Simulation summary

PET-OMAD-S (machine-learned potential) predicts that Ga6PtCa [P4/mmm, #123] (remark: without LO-TO splitting) has an ω_max(Γ) of 248 1/cm.
optPBE-vdW predicts that BeO [Fm-3m] has a polycrystalline Poisson's ratio ν (Hill average) of 0.263. Experimentally, BeO (P63mc) has a Poisson's ratio of 0.26 (ceramic, 99.5% BeO).
HSE12s gives Sn2Hg2STe3 [Pmmm, #47] a calculated band gap of 0.00 eV.
LDA gives AlCr [Fd-3m, #227] a highest spin magnetic moment among all atomic sites of 0.500 μ_B.
r2SCAN predicts that TiMgBr6 [R-3, #148] has a mh* (harmonic average over directions) of 0.665 m_e, a G_VRH of 18.96 GPa, an aggregate Young's modulus Y (VRH) of 45.78 GPa, a c11 of 45.83 GPa and a c12 of 8.98 GPa.
PET-MAD-S 1.6 (machine-learned potential) gives ZnHgCd2Te4 [Cm, #8] (+4.5% shear, axes [001] and [010]) an elastic strain energy of 3.347 meV/atom and a shear stress component of 0.746 GPa.
HSE06 predicts that MoSnCu6S8 [F-43m, #216] (under 2 GPa) has a cell length a of 10.76 angstrom, a density of 4.543 g/cm^3, a mean distance to the closest neighbouring atom of 2.284 angstrom, a shortest S–X distance (X in the first shell) of 2.232 angstrom, a longest S–neighbour distance in the first coordination sphere of 2.404 angstrom and a ΔV/V of -3.171 %. Experimentally, MoSnCu6S8 (hemusite) at ambient pressure has a density of 4.469 g/cm³ (calculated from X-ray cell).
r2SCAN+rVV10 predicts that Si2H2Cl4 [P2_1/c, #14] has an enthalpy of formation of -0.91 eV atom⁻¹.